Simulation summary

When Na4Sc3UTe8 (R-3m) is calculated with r²SCAN+rVV10, the magnitude of the U spin magnetic moment with spin-orbit coupling is 2.55 μ_B.

When Tl4PuCl7 (C2/m) is calculated with r²SCAN+rVV10, the magnitude of the Pu spin magnetic moment with spin-orbit coupling is 4.50 μ_B.

We ran r2SCAN on SnMoO4 (Cmmm) and found that its magnitude of the Mo spin magnetic moment with spin-orbit coupling is 1.15 μ_B and its total spin magnetic moment with spin-orbit coupling is 2.00 μB per formula unit.

When FeV5Te12 (P2_1/m) is calculated with r²SCAN+rVV10, the magnitude of the Fe spin magnetic moment with spin-orbit coupling is 2.48 μ_B, the magnitude of the V spin magnetic moment with spin-orbit coupling is 1.64 μ_B, the magnitude of the Te spin magnetic moment with spin-orbit coupling is 0.13 μ_B and the total spin magnetic moment with spin-orbit coupling is 9.33 μB per formula unit.